formula & system & theory & remark & estimated kinetic energy remaining in the outward motion of Cu once free of the surface, given a recoil of 4.418 eV [eV] \\
\hline
bare Cu2O(111) & recoil ejection of Cu from the surface, kick along the outward normal to the Cu atom, which has 1 Cu-O bond to the surface and lies 1.23 Å below the highest atom, 1.24 nm² cell at 0 K & r2SCAN molecular dynamics & not checked against measurements; may be off, as the trajectory didn't conserve energy well & 0.09 \\